DFT results

## amorphous 85.7HfO2–14.3Sc2O3 (mol%)
r²SCAN+rVV10 results
remark: a learned potential made the glass
material density: 8.212 g/cm^3
E: 139 GPa
avg. CN of cations: 6.24
avg. bond length: 2.104 Å
formation energy relative to the pure elements: -3.75 eV/atom